crystal & space group & case & theory & electronic density of states near the Fermi level (within about 0.4 eV) [states/eV per atom] \\
\hline
ZnGa₃Al₁₂ & P4/mmm & aluminum-site indium (site 3 of 5), on 1 of 24 sublattice sites & r2SCAN & 0.343 \\